Calculated properties

| Compound | Symmetry | System | Theory | Remark | log₁₀(N<sub>vac</sub>/N<sub>host</sub>) for a trapped N fraction of 0.5 at T = 100 °C | log₁₀(N<sub>vac</sub>/N<sub>host</sub>) for a trapped N fraction of 0.5 at T = 400 °C | log₁₀(N<sub>vac</sub>/N<sub>host</sub>) for a trapped N fraction of 0.5 at T = 800 °C |
|---|---|---|---|---|---|---|---|
| MoP | No. 187 | N bound to the Mo vacancy | r2SCAN | not checked against measurements | -12.5 | -7.2 | -4.7 |
| IrO2 | P42/mnm | N trapped at a vacancy of Ir | r²SCAN+rVV10 on rescaled r²SCAN geometries | not checked against measurements | -37.2 | -20.7 | -13.0 |